## wurtzite AlN co-doped with Sr (12.5% of cation sites) and Si (12.5% of cation sites), single-domain, fully relaxed Al36Sr6Si6N48 supercell, one special quasi-random structure
r2SCAN+rVV10 results
remark: not checked against measurements
piezoelectric coefficient e33: 1.06 C/m²
piezoelectric coefficient e31: -0.42 C/m²
piezoelectric coefficient e15: -0.37 C/m²
effective piezoelectric stress coefficient e31,f of a clamped film: -0.75 C/m²

## Al(NMe2)3 adsorbed on Si(100)-(2×1), with one H on each dimer atom, coverage 0.85 per nm², reacted: AlC6H19N3 (with H from the surface, on Si)
rev-vdW-DF2//r2SCAN+rVV10 results
remark: not checked against measurements; counts from the monomer, though the vapour can be largely dimers; other products may be lower
reactive chemisorption energy, gas-phase reference (negative = exothermic): -1.37 eV

## bare TiN(100) surface, reaction SiMe2(tBu)(NMe2) → C8H20NSi* + H* (by C-H scission, with the H going to the surface's N; SiMe2(tBu)(NMe2) = (tert-butyl)(dimethylamino)dimethylsilane), 1.16 nm² supercell
optB88-vdW//r2SCAN+rVV10 results
remark: not checked against measurements
ΔE_rxn (separated reactants → adsorbed products): -0.06 eV

## hydroxylated α-cristobalite SiO2(101) (4.9 single silanols/nm²), reaction O-H* + MoO2Cl2 → O-MoO2Cl* + HCl at a full inhibitor layer of (dimethylamino)trimethylsilane (bound by SiMe3(NMe2) + H* → SiC3H9* + C2H7N; 2.5 per nm²), 1.63 nm² supercell
r2SCAN+rVV10 results
atoms-in-molecules (AIM) charge of the reacting Mo atom at the transition state: 2.57 e
atoms-in-molecules (AIM) charge of the reacting Cl atom at the transition state: -0.64 e

## indium gallium zinc oxide (InGaZnO4) [P2/m, no. 10], substitutional tin on the gallium site (Sn_{Ga}), chemically ordered cations, lowest-energy relaxed structure in each charge state
HSE06 results
remark: not checked against measurements
formation energy change ΔE_form at the VBM for defect charge +1 and a -1.5% hydrostatic change in cell volume: 156 meV
formation energy change ΔE_form at the VBM for defect charge +1 and a +1.5% hydrostatic change in cell volume: -150 meV
change in defect formation energy at -2% biaxial strain in the (001) plane for charge state +1, with the Fermi level at the VBM: -12 meV
change in defect formation energy at +2% biaxial strain in the (001) plane for charge state +1, with the Fermi level at the VBM: 33 meV
formation energy relative to the unstrained crystal at -1% strain under [100] uniaxial stress, charge +1, Fermi energy at the valence band edge: 4 meV
formation energy relative to the unstrained crystal at +1% strain under [100] uniaxial stress, charge +1, Fermi energy at the valence band edge: -4 meV

## a stack of amorphous Al2O3 on monolayer WSe2, interface 2
r2SCAN+rVV10 results
remark: one small model of the interface; the same calculation in HSE06 missed its lab check
valence band offset (VBM of monolayer WSe2 less that of amorphous Al2O3): 1.53 eV
conduction band offset (CBM of amorphous Al2O3 less that of monolayer WSe2): 1.36 eV

## SiMe3(OH) adsorbed on hydroxylated anatase TiO2(001), with 4.7 terminal OH per nm², coverage 0.78 per nm², intact
r2SCAN+rVV10 results
remark: not checked against measurements; the real surface's reconstruction is left out
E_ads (negative for stable adsorption): -0.98 eV

## single Co atom on freestanding 1T-SnS2 monolayer with two S vacancies at nearest sites on opposite faces, adatom at its binding site
r2SCAN+rVV10 results
remark: this method missed its lab check
d_⊥ from the sheet mid-plane: 0.85 Å

## Hf2Si2O5N2 in the amorphous state, reaction Si-N + H2O → Si-OH + H-N of one molecule with one Si-N bond, for the bond that gave the lowest TS in the search
r2SCAN on r2SCAN+rVV10 geometries results
remark: barely checked against measurements; a learned potential made the glass; probably about 0.2 eV too low, to judge by coupled cluster on molecules; the search is unsure in glasses with a metal
reaction barrier measured from the molecule's most stable state beside the bond: 0.17 eV

## HCN(ads) → CN(ads) + H(ads) on the Rh(111) surface
rev-vdW-DF2 results
remark: this method missed its lab check
activation energy from the adsorbed reactant: 0.84 eV
saddle-point energy with respect to the gaseous reactant: -0.70 eV

## zinc-blende gallium(III) antimonide, relaxation time approximation (RTA), T = 300 K
HSE06 (partly with r2SCAN force constants) + Boltzmann transport (3- and 4-phonon and isotope scattering) results
10% accumulation frequency of the lattice thermal conductivity: 0.47 THz
50% accumulation frequency of the lattice thermal conductivity: 1.2 THz
90% accumulation frequency of the lattice thermal conductivity: 2.8 THz

## amorphous In-Ga-Zn oxide (In:Ga:Zn = 1:4:1), H atom (neighbours Ga at 1.57 Å (which has 3 O), Zn at 1.66 Å (4 O); nearest O at 2.24 and 2.65 Å) at an O vacancy holding one H (charge 0; as H on metal; the missing O was bonded to 1 In, 2 Ga and 1 Zn; nearest metals Ga at 1.8 Å, Zn at 2.1 Å, In at 2.3 Å, Ga at 2.5 Å and Ga at 3.5 Å)
LAK on r2SCAN geometries results
remark: not checked against measurements; a learned potential made the glass; it may ionize in a larger cell; this form is never the stable one in HSE06
A_iso(¹H): 8.6 MHz
principal ¹H hyperfine coupling constant of least magnitude: 7.2 MHz
intermediate-magnitude principal value of the ¹H hyperfine tensor: 7.3 MHz
largest-magnitude eigenvalue of the ¹H hyperfine matrix: 11.3 MHz

## wurtzite Zn0.67Mg0.33O with tin substituted on 2.08% of cation sites and a compensating cation-vacancy concentration of 2.08% of cation sites, fully relaxed, single Zn30Mg16SnO48 SQS
LDA results
remark: the same calculation in HSE06 missed its lab check
computed electronic band gap (counting any defect levels): 1.16 eV

## gas-phase ion-pair formation e⁻ + SiBr(NMe2) → SiBr⁺ + NMe2⁻ + e⁻
r2SCAN-D4//ωB97X-D3(BJ) results
remark: not checked against measurements
thermochemical threshold at 0 K: 10.78 eV

## Fe_ad on free-standing ML 2H-WSe2
HSE06 results
remark: such values missed their lab check
(0/1+) CTL above the VBM: 1.17 eV
(0/1+) CTL below the CBM: 0.91 eV
absolute (+1/0) transition level (vacuum level = 0): -4.31 eV
(1−/0) CTL above the VBM: 2.34 eV
(1−/0) CTL below the CBM: -0.27 eV
absolute (0/-1) transition level (vacuum level = 0): -3.13 eV

## [NbOF3(OH)2]²⁻(aq), octahedral, spin multiplicity 1
B3LYP-D4/C-PCM with no outer waters results
highest harmonic vibrational frequency: 3802 1/cm